Simulation summary

| Formula | Symmetry | System | Functional | Remark | Result | observed |
|---|---|---|---|---|---|---|
| CuAu7 | Fm-3m | - | LDA | - | average DOS within approximately ±0.4 eV of the Fermi level 0.302 states/eV per atom | - |
| B4 MgSe | - | - | PBEsol | - | a-axis length 4.220 Å; c-axis length 6.783 Å | a = 4.145, c = 6.723 Å (hexagonal) |
| ZnSe | - | In substituting for Zn, site fraction 1/16 | PBEsol | - | a-axis length 5.690 Å; average nearest-neighbor distance at the 4-coordinate dopant site 2.698 Å; relative change in volume per atom 2.833 % | - |
| ordered ZnSe0.5Te0.5 | P3m1 | - | PBE+D3(BJ) | - | calculated direct band gap 0.441 eV | ZnSe0.5Te0.5 (alloy, F-43m): band gap = 2.3 eV |
| BaSrS3 | I41md | - | PBEsol+D3(BJ) | doubtful | me* 0.54 mₑ | - |
| ordered Sn0.25Si0.75 | Fmm2 | - | PET-OMAD-S (machine-learned potential) | - | arithmetic mean of the Voigt and Reuss shear moduli 29.66 GPa; polycrystalline Young's modulus (Hill) 77.41 GPa; ν (Hill average) 0.305; empirically estimated Vickers hardness 4.479 GPa; aggregate compressional wave velocity VP 5.542 km/s; transverse elastic wave velocity in the polycrystal 2.936 km/s | - |
| ordered Ge0.1Si0.9 | R3m | Al substituting for Si (site 9 of 9), site fraction 1/36 | PBE | doubtful | cell spin magnetic moment 0.467 μB; largest local magnetic moment (spin contribution) 0.024 μB | - |
| zincblende NbN (110) | F-43m | film 6.7 angstroms in thickness | PBE | - | γ_surf 0.7 J m-2 | - |